crystal	space group	method	remark	maximum zone-center phonon frequency (no LO-TO splitting) [1/cm]
Ru2Co2CuAl5	P4/mmm	GGA-PBEsol	without LO-TO splitting	410
Pb3S2I2	C2/m	PET-OMat-S (machine-learned potential)	without LO-TO splitting	220
Ti5Ta	P-62m, #189	GGA-PBEsol	without LO-TO splitting	274
Co2PtNi2	R-3m	GGA-PBEsol	without LO-TO splitting	294
SrLa5In4	P4/mmm, #123	GGA-PBEsol	without LO-TO splitting	114
WMoS2Se2	P2/m, #10	PET-MAD-S 1.6+D3(BJ) (machine-learned potential)	without LO-TO splitting	424
YMn4Si2	Cmmm, #65	SevenNet-l3i5 (machine-learned potential)	without LO-TO splitting	392
SrIr2CuGa4	R-3m, #166	PET-OMat-S (machine-learned potential)	without LO-TO splitting	194
InGa3P3Sb	P3m1	GGA-PBEsol	without LO-TO splitting	362
Zr4PtGa	I422, #97	GGA-PBEsol	without LO-TO splitting	244
W2CoPt	I4/mmm, #139	MACE-MPA-0 (machine-learned potential)	without LO-TO splitting	190
YScSb	P4/nmm, #129	GGA-PBEsol	without LO-TO splitting	256
La3Ru2Cu4	C2/m, #12	GGA-PBEsol	without LO-TO splitting	230
Sr2AgGa	Amm2	GGA-PBEsol	without LO-TO splitting	151
Pt5Cu6Zn	Immm, #71	GGA-PBEsol	without LO-TO splitting	237
Zr3Se4Te2	C2/m, #12	rVV10	without LO-TO splitting	228
YRuZn2	I4/mmm, #139	PET-OMat-S (machine-learned potential)	without LO-TO splitting	228
FeCo4Ni2	R3m, #160	MACE-MPA-0 (machine-learned potential)	without LO-TO splitting	254
Ni6Cu3Sn2Sb	P-3m1, #164	PET-OMat-S (machine-learned potential)	without LO-TO splitting	218
LaPdGe2Si	I4mm, #107	rev-vdW-DF2	without LO-TO splitting	332
Bi5Sb7	Cm	GGA-PBEsol	without LO-TO splitting	147
MgAgZn2	I-4m2, #119	GGA-PBEsol	without LO-TO splitting	260
PtPd3Au2	P4/mmm	GGA-PBEsol	without LO-TO splitting	202
HfTi4N5	Immm, #71	GGA-PBEsol	without LO-TO splitting	616